Simulation summary

Compound  Symmetry  Case  Method  Remark  Result
tin interstitial in amorphous AlN  -  q = 0, average of the lowest-energy sites of the cells  HSE06 on r2SCAN geometries  not checked against measurements; a learned potential made the glass; the glass settled further in some cells  solution energy (against a free Sn atom) -0.52 eV
interstitial Mg in phosphosilicate glass, one P to every eight Si  -  q = 0, average of the lowest-energy sites of the cells  DD-PBE0 on r2SCAN geometries  not checked against measurements; the glass is a bond-switching model  solution energy (against a free Mg atom) -2.64 eV
hydrogenated amorphous silicon carbonitride (SiCN:H) with 21% H (modelled as Si46N32C26H28)  -  one Ne atom, at one cell's lowest site, centred 2.34 Å from the nearest atom of the undisturbed glass, closest contact Ne to H 2.35 Å  PBE0-D3(BJ) on r2SCAN+rVV10 geometries  not checked against measurements; the glass is a bond-switching model; bonds of the glass change; counted from a lower form of the glass  solution energy (from the free gas, negative if bound) -0.09 eV
H-containing amorphous SiBCN (8 at.% H, simulated as Si<sub>28</sub>B<sub>24</sub>N<sub>54</sub>C<sub>8</sub>H<sub>10</sub>)  -  one H2O molecule, lowest-energy site in one cell, centered 1.9 Å from the nearest atom of the pristine glass, shortest contact O–B 1.61 Å  r2SCAN on r2SCAN+rVV10 geometries  not checked against measurements; the glass is a bond-switching model; for the intact gas, which may also react with the glass  solution energy (from the free gas, negative if bound) -0.86 eV
rhodium interstitial in amorphous Al<sub>2</sub>O<sub>3</sub>  -  total charge -1, E<sub>F</sub> halfway between the band edges, sample mean over cells with the metal at each cell's lowest-energy site  r2SCAN+rVV10 on r2SCAN geometries  not checked against measurements; a learned potential made the glass  solution energy (against bulk Rh) 3.85 eV; solution energy (against a free Rh atom) -1.94 eV
amorphous sp²-BN  -  one HF molecule, lowest-energy site in one cell, centered 2.72 Å from the nearest atom of the pristine glass, shortest contact H–N 1.74 Å  r2SCAN on r2SCAN+rVV10 geometries  not checked against measurements; the glass is a bond-switching model; for the intact gas, which may also react with the glass  solution energy (from the free gas, negative if bound) -0.61 eV
phosphosilicate glass with one P to eight Si (modelled as Si32P4O74)  -  one N2 molecule, at one cell's lowest site, centred 3.21 Å from the nearest atom of the undisturbed glass, closest contact N to O 3.08 Å  rev-vdW-DF2 on r2SCAN+rVV10 geometries  not checked against measurements; the glass is a bond-switching model  solution energy (from the free gas, negative if bound) -0.32 eV
an extra Ru atom in amorphous TiO2  -  charge +2, Fermi level at mid-gap, mean over cells' lowest sites  DD-PBE0 on r2SCAN geometries  not checked against measurements; a learned potential made the glass  solution energy (against a free Ru atom) -5.90 eV
CoSi2  Fm-3m  Na on Co's site, rich limits set by the pure elements or spontaneous vacancies, ignoring other compounds  RPBE on r2SCAN geometries  not checked against measurements  solution energy (Co-rich, Na from bulk Na) 4.84 eV; solution energy (Si-rich, Na from bulk Na) 3.60 eV
gold interstitial in amorphous Ta<sub>50</sub>C<sub>25</sub>N<sub>25</sub>  -  geometry-optimized from the largest cavities, site average  RPBE on r2SCAN geometries  not checked against measurements; a learned potential made the glass  solution energy (against bulk Au) 1.50 eV
amorphous Al<sub>2</sub>O<sub>3</sub> network  -  one Kr atom, lowest-energy site in one cell, centered 2.33 Å from the nearest atom of the pristine glass, shortest contact Kr–Al 2.75 Å  rev-vdW-DF2 on r2SCAN+rVV10 geometries  not checked against measurements; a learned potential made the glass  solution energy (from the free gas, negative if bound) 1.44 eV
hydrogenated amorphous silicon carbide (SiC:H) with 42% H (modelled as Si40C44H60)  -  one Ne atom, at one cell's lowest site, centred 2.37 Å from the nearest atom of the undisturbed glass, closest contact Ne to H 2.42 Å  PBE0-D3(BJ) on r2SCAN+rVV10 geometries  not checked against measurements; the glass is a bond-switching model  solution energy (from the free gas, negative if bound) -0.02 eV
iridium interstitial in amorphous W<sub>2</sub>C  -  geometry-optimized from the largest cavities, site average  PBEsol on r2SCAN geometries  not checked against measurements; a learned potential made the glass; the glass settled further at some sites  solution energy (against bulk Ir) 0.42 eV
copper interstitial in amorphous Ti<sub>42</sub>C<sub>17</sub>N<sub>41</sub>  -  geometry-optimized from the largest cavities, site average  DFT (r2SCAN)  not checked against measurements; a learned potential made the glass  solution energy (against bulk Cu) 0.65 eV
yttrium interstitial in amorphous Si<sub>4</sub>O<sub>5</sub>N<sub>2</sub>  -  total charge +2, E<sub>F</sub> halfway between the band edges, sample mean over cells with the metal at each cell's lowest-energy site  PBEsol on r2SCAN geometries  not checked against measurements; a learned potential made the glass  solution energy (against bulk Y) -0.21 eV; solution energy (against a free Y atom) -4.83 eV
tetragonal Al<sub>3</sub>Ti  I4/mmm  Ge<sub>Ti</sub> center  optB86b-vdW on r2SCAN geometries  not checked against measurements  solution energy (against bulk Ge and bulk Ti) 2.61 eV
cobalt interstitial in hydrogenated SiCN glass, 39 at.% hydrogen  -  total charge +3, E<sub>F</sub> halfway between the band edges, sample mean over cells with the metal at each cell's lowest-energy site  HSE06 on r2SCAN geometries  not checked against measurements; the glass is a bond-switching model; charge or spin leaves the guest in some cells; an electronic state is unsure; the glass settled further in some cells  solution energy (against a free Co atom) 3.18 eV
IrAl  Pm-3m  O trapped at a vacancy of Ir, O next to 4 Al and 1 Ir, including the vacancy's formation, O taken from H2O with release of H2, removed Ir referred to the pure element  DFT (r2SCAN)  not checked against measurements; the real crystal is probably full of vacancies, unlike this ideal one  solution energy (without zero-point energy) 1.43 eV; solution energy (with zero-point energy) 1.20 eV
cubic Rh  Fm-3m  S trapped at a vacancy, S coordinated by 8 Rh, vacancy formation energy included, S referenced to gas-phase S<sub>2</sub>  DFT (r2SCAN)  not checked against measurements  solution energy (without zero-point energy) 0.37 eV; solution energy (with zero-point energy) 0.38 eV
amorphous SiO<sub>2</sub> (densified) containing one interstitial Mg atom  -  q = 0, average of the lowest-energy sites of the cells  DD-PBE0 on r2SCAN geometries  not checked against measurements; the glass is a bond-switching model  solution energy (against a free Mg atom) -1.01 eV
orthorhombic MoN  Pnma  Si<sub>N</sub> center, chemical-potential range limited by precipitation of the pure elements or by vacancies forming spontaneously, without other compounds as competing phases  RPBE on r2SCAN geometries  not checked against measurements; the perfect host can distort, which makes this less sure  solution energy (Mo-rich, Si from bulk Si) 2.95 eV; solution energy (N-rich, Si from bulk Si) 3.39 eV
cubic TiN  Fm-3m  Pt<sub>Ti</sub> center, chemical-potential range limited by precipitation of the pure elements or by vacancies forming spontaneously, without other compounds as competing phases  RPBE on r2SCAN geometries  not checked against measurements  solution energy (Ti-rich, Pt from bulk Pt) 6.00 eV; solution energy (N-rich, Pt from bulk Pt) 4.24 eV
tetragonal Al<sub>2</sub>Cu  I4/mcm  N<sub>i</sub> center, most favorable site, N 4-fold coordinated to Al, μ_N referenced to NH<sub>3</sub> consumed and H<sub>2</sub> formed  r2SCAN+rVV10 on rescaled r2SCAN geometries  not checked against measurements  solution energy (without zero-point energy) -0.56 eV; solution energy (with zero-point energy from r2SCAN) -0.98 eV
trigonal Ta<sub>2</sub>C  P-3m1  Ni<sub>Ta</sub> center, chemical-potential range limited by precipitation of the pure elements or by vacancies forming spontaneously, without other compounds as competing phases  PBEsol on r2SCAN geometries  not checked against measurements  solution energy (Ta-rich, Ni from bulk Ni) 2.77 eV; solution energy (C-rich, Ni from bulk Ni) 1.77 eV
cubic AlRu  Pm-3m  F trapped at a vacancy of Al, 2 Al and 2 Ru neighbouring F, after migration of one Ru from its own sublattice to that of Al, energy to create the vacancy included, F supplied by HF liberating H<sub>2</sub>, Al removed to a pure Al reservoir  PBEsol on rescaled r2SCAN geometries  not checked against measurements  solution energy (without zero-point energy) 4.61 eV; solution energy (with zero-point energy from r2SCAN) 4.53 eV
hydrogenated amorphous silicon nitride (a-SiN:H, 20 at.% H, Si<sub>44</sub>N<sub>62</sub>H<sub>26</sub> supercell)  -  one Ar atom, lowest-energy site in one cell, centered 2.19 Å from the nearest atom of the pristine glass, shortest contact Ar–H 2.46 Å  r2SCAN+rVV10  not checked against measurements; the glass is a bond-switching model  solution energy (from the free gas, negative if bound) 0.22 eV; zero-point correction to the solution energy 0.02 eV
amorphous InGaZnO4  -  one H2 molecule, at one cell's lowest site, centred 2.5 Å from the nearest atom of the undisturbed glass, closest contact H to O 2.20 Å  PBE0-D3(BJ) on r2SCAN+rVV10 geometries  not checked against measurements; a learned potential made the glass; for the intact gas, which may also react with the glass  solution energy (from the free gas, negative if bound) -0.12 eV
an extra Ga atom in borosilicate glass with four B to 15 Si  -  charge +2, Fermi level at mid-gap, mean over cells' lowest sites  DFT (r2SCAN)  not checked against measurements; the glass is a bond-switching model  solution energy (against bulk Ga) 4.50 eV; solution energy (against a free Ga atom) 1.67 eV
iridium interstitial in amorphous Si<sub>3</sub>N<sub>4</sub>  -  total charge +1, E<sub>F</sub> halfway between the band edges, sample mean over cells with the metal at each cell's lowest-energy site  PBEsol on r2SCAN geometries  not checked against measurements; a learned potential made the glass; the guest binds to a flaw of the glass in some cells; this method may prefer other sites  solution energy (against bulk Ir) 2.70 eV; solution energy (against a free Ir atom) -5.67 eV
cubic RuSi  Pm-3m  O trapped at a vacancy of Ru, O adjacent to 2 Si and 1 Ru, including the cost of creating the Ru vacancy, relative to gas-phase O<sub>2</sub> and pure ruthenium  RPBE on rescaled r2SCAN geometries  not checked against measurements  solution energy (without zero-point energy) 1.46 eV; solution energy (with zero-point energy from r2SCAN) 1.50 eV
TiC  Fm-3m  interstitial H, most stable site, H next to 1 C, H taken from H2 gas  RPBE on rescaled r2SCAN geometries  not checked against measurements  solution energy (without zero-point energy) 1.07 eV; solution energy (with zero-point energy from r2SCAN) 1.24 eV
amorphous TiO<sub>2</sub> network  -  one H2O molecule, lowest-energy site in one cell, centered 2.31 Å from the nearest atom of the pristine glass, shortest contact H–O 1.58 Å  r2SCAN on r2SCAN+rVV10 geometries  not checked against measurements; a learned potential made the glass; for the intact gas, which may also react with the glass  solution energy (from the free gas, negative if bound) -0.54 eV